Computed values

cubic ordered MgS0.25Se0.75 (#221) by MS2 -> calculated electronic band gap 2.44 eV
triclinic Cs2Hg3Zr2S8 (#2) by hybrid DFT (HSE06) -> calculated electronic band gap 3.07 eV
cubic PdIn2 (#225) by TPSS -> calculated electronic band gap 0.00 eV
YNi2Si2 (I4/mmm) by HISS -> calculated electronic band gap 0.00 eV
2H-BaNiO3 by hybrid DFT (HSE06) -> calculated electronic band gap 3.17 eV
Pd2Cu2Sn (I4mm) by DFT (LDA) -> calculated electronic band gap 0.00 eV
SrGa4O7 (C2/c), +1.6% uniaxial strain along [001] by r2SCAN-L -> calculated electronic band gap 2.81 eV
rhombohedral Sn2ZrSe6 (#148) by rVV10 -> calculated electronic band gap 0.00 eV
tetragonal Ag2In2SnSb (#115) by HISS -> calculated electronic band gap 0.00 eV
rhombohedral Al7N2P5 (#160) by hybrid DFT (HSE06) -> calculated electronic band gap 1.03 eV
TaMo2 (Cmcm), on the lattice of WMo2 by MS-PBEl -> calculated electronic band gap 0.00 eV
tetragonal Rb2Te (#129) by SCAN -> calculated electronic band gap 2.05 eV [expt.: Rb2Te (phase not stated): band gap = 3.3 eV]
As2S2Se (R-3m) by HSE06+D3 -> calculated electronic band gap 1.26 eV [expt.: As2S2Se (amorphous): optical gap = 1.79 eV (298 K, glass; edge at 15% transmission, 0.178 cm thick (absorption about 8 cm-1), optical transmission)]
monoclinic RbFeSe2 (#15) by r2SCAN0 -> calculated electronic band gap 3.14 eV
cubic MgTiAuAg (#216) by DFT (LDA) -> calculated electronic band gap 0.00 eV
monoclinic Mg6Hf2ZrIn3 (#12), at a pressure of 4 GPa by DFT (LDA) -> calculated electronic band gap 0.00 eV
rhombohedral InTaF6 (#148) by DD-PBE0 -> calculated electronic band gap 7.20 eV
tetragonal ZrGeO4 (#88), under biaxial strain of +1.6% in the (100) plane, other dimensions fixed by DFT (r2SCAN) -> calculated electronic band gap 4.38 eV
VInAsF6 (P3) by N12-SX -> calculated electronic band gap 2.81 eV
hexagonal Ga2S3 (#169), under biaxial strain of +2% in the (11-20) plane, other dimensions fixed by hybrid DFT (HSE06) -> calculated electronic band gap 2.84 eV [expt.: unstrained Ga2S3 (Cc): band gap = 3.2 eV]
orthorhombic BeZn2O3 (#36) by mBJ -> calculated electronic band gap 3.97 eV
orthorhombic Zr2Nb2CN3 (#65) by DFT (PBEsol) -> calculated electronic band gap 0.00 eV
orthorhombic BaSi2, +0.5% [001] uniaxial strain by hybrid DFT (HSE06) -> calculated electronic band gap 1.37 eV [expt.: unstrained BaSi2 (orthorhombic BaSi2 type, Pnma): band gap = 1.3 eV (300 K, indirect)]
trigonal Ge3S3SeTe2 (#157) by HSE06+D3(BJ) -> calculated electronic band gap 0.00 eV